Computed values

Within DD-PBE0, Li2MnTeO6 (C2) is found to have a calculated largest Eg near the Fermi energy of 4.123 eV, a calculated E_LUMO − E_HOMO of 4.123 eV and a maximum local spin moment of 2.717 μ_B.
Al replacing Zn in Ti4AuZnC2 (P-6m2) (1 in every 4 substituted) was studied in GGA-PBEsol, where its substitution energy E_sub equals -0.64 eV.
Within HSE, a (11-20)-oriented Mg2Pb3S4Se surface (R-3m) (t_film = 4.0 Å) is found to have a surface energy per unit area of 0.16 J m-2.
Within GGA-PBEsol, a neutral Ta vacancy in Ta4AlSi (P4/mcc) (24-atom cell, from the pure elements) is found to have a formation energy E_f of 3.30 eV.